| Compound | Symmetry | Case | Method | Remark | Result |
|---|---|---|---|---|---|
| PtRu$_9$ | P$\bar{6}$m2, No. 187 | - | GGA-PBEsol | - | average DOS within approximately ±0.2 eV of the Fermi level 0.849 states/eV per atom |
| Al$_2$In$_2$P$_3$Sb | R3m, No. 160 | ε$_{biax}$ = -3% in the (11$\bar{2}$0) plane, all other strains zero | DFT-LDA | - | average DOS within approximately ±0.2 eV of the Fermi level 0.088 states/eV per atom |
| FePbSi | Ima2 | - | GGA-PBEsol | not the ground state | average DOS within approximately ±0.2 eV of the Fermi level 0.547 states/eV per atom; spin polarization near the Fermi level -20.90 %; maximum local spin moment 1.423 μB |
| In$_6$Mg$_2$SrBa | C222, No. 21 | (001) biaxial strain, ε = -3% | r²SCAN | - | average DOS within approximately ±0.2 eV of the Fermi level 0.300 states/eV per atom; E$_{strain}$ 15.26 meV/atom; direction-averaged in-plane stress σ$_{ip}$ (positive for tension) -2.985 GPa |